tetragonal AsSTh (space group P4/nmm) by r2SCAN meta-GGA => volume per atom 22.6 Å³ per atom
PbNi(SeO3)2 (space group Cmc21) by r²SCAN+U => density 5.94 g/cm³, E_compound − E_competing phases -11 meV atom⁻¹; vs experiment: PbNi(SeO3)2 (α, orthorhombic): density 6.337 g/cm³ (single crystal, calculated from X-ray cell)
rhombohedral BiIrS3 (space group R-3) by rev-vdW-DF2 => net magnetization 0.00 μB/atom
LiLuS2 (space group P-3m1) by r²SCAN+rVV10 => volume per atom 19.4 Å³ per atom
LiCaP (space group Pnma), gap: HSE06, wavelength: 589, thickness: 500 by r²SCAN with independent particles and HSE06's gap, at long wavelengths => n(0) (IPA) 2.68, Δn(ω→0) in the IPA 0.029
rhombohedral Be2N3Ti2 (space group R-3m) by r2SCAN meta-GGA => density 4.50 g/cm³, E_compound − E_competing phases 108 meV atom⁻¹, E_coh per atom 5.92 eV atom⁻¹, density of states at the Fermi level 0.20 per eV per atom
orthorhombic P2SeSi2 (space group Imm2) by r²SCANh => volume per atom 21.2 Å³ per atom
orthorhombic BMnO4Ra (space group Pnma) by r²SCAN+U+rVV10 => calculated minimum direct energy gap 2.02 eV
orthorhombic B6MoTi3 (space group Amm2) by r2SCAN meta-GGA => enthalpy of formation -1.00 eV atom⁻¹
NiAs-type RhBi (space group P63/mmc) by r2SCAN meta-GGA => net magnetization 0.00 μB/atom
CeScMn4 (space group I-4m2) by r2SCAN meta-GGA => density 6.10 g/cm³, E_compound − E_competing phases 35 meV atom⁻¹, E_coh per atom 3.53 eV atom⁻¹, density of states at the Fermi level 1.03 per eV per atom
Yb2TiS4 (space group Cmmm) by r2SCAN meta-GGA => density 5.48 g/cm³, E_compound − E_competing phases -31 meV atom⁻¹, E_coh per atom 5.02 eV atom⁻¹, density of states at the Fermi level 0.93 per eV per atom